First-principles data

crystal  symmetry  system  method  remark  result
calcium scandium sulfide CaScS₂  R3̄m, No. 166  Mg atom occupying a Ca lattice site, 1 in 7  DFT-HSE06  -  density of states within about 0.4 eV of the Fermi energy 0.343 states/eV per atom
Br₄Cl₂HfIn₂  C2/m, No. 12  -  DFT-PBEsol  -  V/N 29.6 Å³/atom
Ba-Cu-Bi compound BaCuBi  P6̄m2, No. 187  (112̄0) facet, 9.3 Å film  DFT-r2SCAN  -  surface energy γ 0.64 J/m2
Pd4Au3Sn2  C2/m  (010) surface, 4.1 Å film  DFT-r2SCAN  -  surface energy γ 1.11 J/m2
lanthanum nickel antimonide La₄Ni₃Sb₈  P4̄m2, No. 115  neutral Ni vacancy (site 2 of 3), 30-atom cell, from the pure elements  SevenNet-l3i5 (machine-learned potential)  -  ΔE_f 0.42 eV
RhPtPd6  P4/mmm  -  DFT-r2SCAN  -  density of states within about 0.4 eV of the Fermi energy 1.604 states/eV per atom
Au-Ag compound Au₃Ag₄  C2/m, No. 12  (100) facet, 12.3 Å film  DFT-r2SCAN  doubtful  density of states within about 0.2 eV of the Fermi energy 0.250 states/eV per atom
Rh-Cu-Al compound RhCu₄Al₅  -  film, in (110) orientation,, about 9 Å thick ({310} on the underlying cubic axes)  HSEsol  -  density of states within about 0.2 eV of the Fermi energy 0.258 states/eV per atom
AlAs₄Ga₄In₃Sb₄  Cm, No. 8  -  PET-OMAD-S (machine-learned potential)  -  polycrystalline longitudinal sound velocity 3.705 km s⁻¹; shear sound speed (polycrystalline) 1.946 km s⁻¹; elastic Debye temperature θ_D 212.9 K
C₂PbSnTi₄  P2/m, No. 10  -  DFT-r2SCAN  -  bulk modulus K 130 GPa
Ta-W compound Ta₄W₃  Cm, No. 8  (010) facet, 4.8 Å film  DFT-r2SCAN  -  mean nearest-neighbour distance 2.602 Å; separation of the film's two opposite outermost atomic planes 2.985 Å; closest atom–atom distance 2.452 Å
GaAlS3  R32  P substituting for S (site 1 of 2), 1 in 24  DFT-PBEsol  -  energy of substitution 2.27 eV
mercury tin selenide HgSnSe  P3m1, No. 156  (112̄0) facet, 4.1 Å film  DFT-HSE06  -  mean nearest-neighbour distance 2.698 Å; separation of the film's two opposite outermost atomic planes 2.192 Å; closest atom–atom distance 2.670 Å
Rb-K-Bi compound RbK₂Bi  P6̄m2, No. 187  Ba atom occupying a K lattice site (next to 3 Bi and 6 K), 1 in 12  DFT-PBEsol  doubtful  energy of substitution -0.37 eV
Mg-Cu-Zn compound MgCu₂Zn₁₀  P1̄, No. 2  Au atom occupying a Cu lattice site (site 2 of 2), 1 in 4  DFT-HSE06  -  density of states within about 0.4 eV of the Fermi energy 0.235 states/eV per atom
AgORa₂ReS₅  I4mm, No. 107  -  PET-MAD-S 1.6 (machine-learned potential)  -  highest zone-center phonon frequency of the computed cell 745.2 cm-1; mixing enthalpy with respect to Fm3̄m AgRa₂ReO₆ and Fm3̄m AgRa₂ReS₆ -18.93 meV atom⁻¹
Ge₂SiSn₂  Cm, No. 8  -  DFT-r2SCAN  -  cell length a 21.98 Å; cell length b 4.223 Å; c 5.983 Å; conventional unit-cell parameter β 105.5 °
Sr-Rh-Ga compound Sr₂RhGa  R3m, No. 160  (112̄0) facet, 10.7 Å film  vdW-DF-cx  -  calculated electronic band gap 0.00 eV
Ba2Cu2CoO2SeS  Cmmm  -  DFT-r2SCAN  doubtful: the cell isn't fully relaxed  density of states within about 0.4 eV of the Fermi energy 0.123 states/eV per atom; degree of spin polarisation around E_F -64.24 %; max. atomic spin moment m_s 2.486 μB; mixing enthalpy with respect to I4/mmm Ba₂Cu₂CoO₂S₂ and I4/mmm Ba₂Cu₂CoO₂Se₂ -9.876 meV atom⁻¹
ZrNi2Si2  P4/nmm  -  DFT-PBEsol  -  calculated electronic band gap 0.00 eV
Ba5Bi2O2  C2/m  (001) surface, 15.5 Å film  r2SCAN+D3(BJ)-ATM  -  ionization potential (IP) 2.73 eV
(101̄1) hexagonal OZr surface  -  5.2 Å film  DFT-HSE06  -  workfunction 3.08 eV
barium chromium niobium oxide Ba₂CrNbO₆  Fm3̄m, No. 225  -  DFT-HSE06  not the ground state  calculated electronic band gap 3.53 eV
ytterbium ruthenium germanide YbRu₂Ge₂  I4/mmm, No. 139  neutral Ge on the Ru site, 25-atom cell  DFT-r2SCAN  doubtful  density of states within about 0.4 eV of the Fermi energy 2.458 states/eV per atom
Ba-Ag-Cu compound Ba₂AgCu  R3m, No. 160  -  DFT-r2SCAN  -  density of states within about 0.2 eV of the Fermi energy 0.683 states/eV per atom; mean Fermi speed 3.678 10⁵ m/s
Re2SSeTe2  P-1  sheet, 2 layers  rVV10  -  direction-averaged hole mass m_h (harmonic mean) 1.593 m_e
Al₂In₃LiS₄Se₄  P4̄, No. 81  -  DFT-r2SCAN  -  electron effective mass 0.24 m_e
(112̄0) Al₄AsPSb₂ surface  P3m1, No. 156  4.1 Å film  r2SCAN+SOC  doubtful: it includes the strain energy of another functional's geometry  surface energy γ 0.53 J/m2
Hf-Fe-In compound Hf₂FeIn  P4/mmm, No. 123  (110) facet, 4.3 Å film  DFT-r2SCAN  -  density of states within about 0.2 eV of the Fermi energy 0.903 states/eV per atom
rubidium sodium lithium telluride Rb₂NaLiTe₂  P4̄m2, No. 115  neutral Na on the Li site, 24-atom cell  GW (G0W0@PBE)  -  calculated widest gap in the density of states around E_F 3.333 eV; calculated energy of the lowest unoccupied state relative to the highest occupied state 3.333 eV
iridium palladium arsenide IrPd₃As₈  R3̄, No. 148  Sb atom occupying an As lattice site (next to 1 As and 3 Pd), 1 in 16  DFT-PBEsol  -  density of states within about 0.4 eV of the Fermi energy 0.321 states/eV per atom
In2Sb4Te9  Cm  sheet, 2 layers  MACE-MPA-0+D3(BJ) (machine-learned potential)  -  cleavage energy 0.48 J/m2